Simulation summary

| Crystal | Space group | Method | E$_{form}$ [eV per atom] | measured |
|---|---|---|---|---|
| CNI | R3m | HSE06+D3 | 0.6 | formation enthalpy 166.2 kJ/mol (298 K) |